- LaFCl<sub>2</sub> (R3m), ε_[1-100] = +0.5%, uniaxial: rSCAN m<sub>h</sub>* (harmonic average over directions) 1.314 m_e